DFT results

amorphous InGaZnO4 quenched at 270 K/ps, O atom (bonded to 2 In and 2 Zn; 4.00 Å from the defect) at an O vacancy holding one H (charge -1; as H on metal; the missing O was bonded to 2 In, 1 Ga and 1 Zn; nearest metals In at 1.9 Å, Ga at 1.9 Å, Zn at 2.0 Å, In at 2.7 Å and Ga at 3.6 Å)
functional: r²SCAN
remark: not checked against measurements; a learned potential made the glass; it may ionize in a larger cell; metals trap two of the electrons, and in HSE06 such forms are almost never as stable as charge +1; without the cell's charged background, about 0.2 eV higher per unit of positive charge; with the core hole its sign may differ
initial-state chemical shift of the O 1s binding energy from its mean in the defect-free film: -0.24 eV
O 1s binding energy shift without final-state effects, relative to the same atom in the absence of the defect: -0.06 eV

amorphous In-Ga-Zn oxide (In:Ga:Zn = 3:1:2), O atom (bonded to 2 In, 1 Ga and 1 Zn; 2.93 Å from the defect) at an O vacancy (charge +2; the missing O was bonded to 2 In and 1 Zn; nearest metals Zn at 2.0 Å, In at 2.3 Å, In at 2.6 Å, Ga at 3.2 Å and Zn at 3.3 Å)
functional: r²SCAN
remark: not checked against measurements; a learned potential made the glass; without the cell's charged background, about 0.2 eV higher per unit of positive charge; with the core hole its sign may differ
initial-state chemical shift of the O 1s binding energy from its mean in the defect-free film: 0.61 eV
O 1s binding energy shift without final-state effects, relative to the same atom in the absence of the defect: 0.48 eV

amorphous In-Ga-O with In:Ga = 3:1, O atom (bonded to 3 In; 2.83 Å from the defect) at an O vacancy holding one H (charge +1; as H on metal; the missing O was bonded to 3 In and 1 Ga; nearest metals Ga at 1.7 Å, In at 2.2 Å, In at 2.5 Å, Ga at 3.3 Å and In at 3.4 Å)
functional: r²SCAN
remark: not checked against measurements; a learned potential made the glass; without the cell's charged background, about 0.2 eV higher per unit of positive charge; with the core hole its sign may differ
initial-state chemical shift of the O 1s binding energy from its mean in the defect-free film: -0.06 eV
O 1s binding energy shift without final-state effects, relative to the same atom in the absence of the defect: -0.14 eV

a-In–Ga–Zn–O with cation ratio In:Ga:Zn = 2:1:2, O atom (bonded to 3 In and 1 Zn; 3.64 Å from the defect) at an O vacancy (charge +2; the missing O was bonded to 3 In; nearest metals In at 2.2 Å, In at 2.9 Å, In at 3.0 Å, Zn at 3.1 Å and Ga at 3.6 Å)
functional: r²SCAN
remark: not checked against measurements; a learned potential made the glass; without the cell's charged background, about 0.2 eV higher per unit of positive charge; with the core hole its sign may differ
initial-state chemical shift of the O 1s binding energy from its mean in the defect-free film: -0.52 eV
O 1s binding energy shift without final-state effects, relative to the same atom in the absence of the defect: -0.34 eV